Computed values

Q: What does HSE06 hybrid DFT give for LiBN₂H₆ (C2)?
A: The formation energy is -0.46 eV per atom.

Q: What does r2SCAN meta-GGA give for YbTm₂CO₂ (P3̄m1)?
A: The density is 10.86 g/cm³, the energy above competing phases is 4 meV/atom and the states at Fermi level is 0.46 per eV per atom.

Q: What does r2SCAN+U give for GaFePbO₄ (C2)?
A: The largest atomic moment is 3.70 μB, the magnetisation is 0.00 T and the lead of parallel spins over the best other order is -224.4 meV per magnetic atom.

Task: estimate the r2SCAN meta-GGA result for Lu2PaS4 (P2/m).
Answer: bulk modulus 69 GPa

Task: estimate the HSE06 hybrid DFT result for CeHg2F8 (I-42m).
Answer: theoretical band gap 3.68 eV

Q: What does an optimally tuned hybrid with spin-orbit coupling give for AgBS₂ (I4̄2d)?
A: The theoretical band gap is 3.16 eV.

Task: estimate the r2SCAN meta-GGA result for ZnLiSbO₄ (C2/m).
Answer: formation energy -1.74 eV per atom

Q: What does HSE06 hybrid DFT give for UON (Pnma)?
A: The theoretical band gap is 1.72 eV.